Simulation summary

HSE06 ΔSCF on r²SCAN geometries gives a Sn_Ga-Zn_Ga pair in alpha-GaN (charge 0, atom: Sn with 4 N at 2.02 to 2.05 Å, part of the defect) (remark: such values missed their lab check, which had only other elements) a Sn 3d core-level binding energy shift relative to substitutional Sn on the Ga site in charge state +1 of -0.50 eV.